Task: estimate the r²SCAN result for Ni3Fe4Cu [Cmmm].
Answer: K0 191 GPa

Task: estimate the PBEsol result for the Y_Pt (q = 0) defect (next to 8 Pt and 4 Y) in YCrPt6 [P4/mmm] (32-atom cell, from the pure elements).
Answer: formation enthalpy 0.78 eV